Simulation summary

crystal	space group	case	functional	result	lab value
SiP2O7	P63/m	+2% biaxial strain in the (0001) plane	PBEsol	unit cell dimension a 4.834 Å; c-axis length 11.99 Å; calculated density 2.766 g/cm^3; mean nearest-neighbour distance 1.552 Å; shortest P–neighbor distance in the first coordination shell 1.522 Å; longest P bond length in the first coordination shell 1.569 Å	unstrained SiP2O7 (AIII, monoclinic, P21/c): density 3.046 g/cm³ (single crystal, X-ray density, X-ray diffraction)
C15H26O3S	P1, triclinic	at 1.5 GPa	rVV10	unit cell dimension a 5.133 Å; b-axis lattice constant 6.266 Å; c-axis length 11.54 Å; calculated density 1.440 g/cm^3; mean nearest-neighbour distance 1.125 Å; shortest O–neighbor distance in the first coordination shell 0.987 Å	-